Calculated properties

crystal, space group, case, functional, remark, result, observed
tetragonal BaAuAl2Ge, "I4mm, No. 107", -, DFT (PBEsol), -, electron-phonon resistivity at 300 K 26.1 micro-ohm cm, -
Hg3SSe2, Cc, -, HSE06 hybrid DFT, -, mean atomic volume 28.3 Å^3/atom, -
orthorhombic CsNO3, "Pmmn, No. 59", "(100) biaxial strain, ε = +1%", r2SCAN meta-GGA, -, longest N bond length in the first coordination shell 1.257 Å; lattice strain perpendicular to the (100) planes -0.694 %, -
orthorhombic HfTiMo6, "Cmmm, No. 65", -, DFT (PBEsol), -, ΘD (elastic) 367.0 K, -
Ta4Nb2C3, P3m1, -, r2SCAN meta-GGA, -, lattice parameter a 3.118 Å; c-axis lattice parameter 14.87 Å; ρ 12.54 g cm⁻³; nearest-neighbor distance averaged over all atoms 2.190 Å, -
cubic LiHfPtGa, "F-43m, No. 216", -, evGW@r2SCAN, -, calculated Eg^dir 2.662 eV, -
tetragonal LiSr2PO, "P4/mmm, No. 123", -, SCAN, -, formation enthalpy -1.83 eV atom⁻¹, -
trigonal MgLaNi2P2, "P-3m1, No. 164", -, HSEsol, -, mean atomic volume 15.4 Å^3/atom, -
orthorhombic CsRb2NaF4, "Imm2, No. 44", -, HSE06 hybrid DFT, -, calculated E_gap 6.88 eV, -
orthorhombic BaSr2S3, "Immm, No. 71", -, PET-OMat-S (machine-learned potential), -, minimum optical phonon frequency ω_min at the Γ point (imaginary modes negative) -90.65 cm⁻¹, -
tetragonal Ba2SrInC, "P4/mmm, No. 123", constrained to the Ba2SrInO lattice, DFT (PBEsol), -, density of states within about 0.2 eV of the Fermi energy 1.523 states/eV per atom; ħω_p (directional average) 4.499 eV; ωp (basal plane) 4.592 eV; c-axis unscreened plasma energy 4.308 eV; ⟨ρλ⟩ (orientational average) 10.29 10⁻¹⁶ Ω m²; basal-plane ρλ 10.14 10⁻¹⁶ Ω m², -
BaEu5Ca2Mg4, I4/mmm, -, r2SCAN meta-GGA, -, formation enthalpy -0.04 eV atom⁻¹, -
tetragonal Au5AgAl, "P4/mmm, No. 123", -, PBEsol+D3(BJ), doubtful: it includes the strain energy of another functional's geometry, formation enthalpy -0.11 eV atom⁻¹, -
trigonal MgCd5Se2Te4, "P3m1, No. 156", -, DFT (PBEsol), -, ΘD (elastic) 165.3 K, -
trigonal Sc3C2, "P-3m1, No. 164", -, WC, -, density of states within about 0.2 eV of the Fermi energy 0.455 states/eV per atom, -
Ca4Sn2Te7Se, Pm, -, HSE06 hybrid DFT, -, formation enthalpy -1.06 eV atom⁻¹, -
monoclinic Fr2CsI3Cl6, "C2/m, No. 12", -, MS0, -, formation enthalpy -1.29 eV atom⁻¹, -
B11 TiAg, P4/nmm, +1.6% uniaxial strain along [110], EAM (force field), -, minimum optical phonon frequency ω_min at the Γ point (imaginary modes negative) 80.85 cm⁻¹, -
B4 MgSe, -, -, r2SCAN meta-GGA, -, lattice parameter a 4.216 Å; c-axis lattice parameter 6.805 Å; ρ 3.274 g cm⁻³; nearest-neighbor distance averaged over all atoms 2.570 Å; mean bond length at the Se site for 4-fold coordination 2.572 Å, "a = 4.145, c = 6.723 Å (hexagonal); MgSe (phase not stated): density = 4.268 g/cm³"
orthorhombic Ba2Ir2CuRhB4, "C222, No. 21", -, r2SCAN meta-GGA, -, ρ 8.348 g cm⁻³; nearest-neighbor distance averaged over all atoms 2.351 Å; lattice parameter a 5.437 Å; b 11.70 Å; c-axis lattice parameter 5.434 Å; avg. NN distance at the Cu site (4 neighbors) 2.135 Å, -
Li2O, P42/mnm, -, N12, -, calculated Eg^dir 3.523 eV, -
rhombohedral InGaAl2N4, "R3m, No. 160", -, MS0, -, mean atomic volume 11.9 Å^3/atom, -
CaGaH5, P21, +1% biaxial strain in the (001) plane, DFT (PBEsol), -, strain energy 0.521 meV/atom; average of the two in-plane principal stresses (tension taken as positive) 0.832 GPa, -
monoclinic Au2InAlS2Se2, "C2, No. 5", "(010) biaxial strain, ε = -1%", GLLB-SC, -, calculated Eg^dir 2.952 eV, -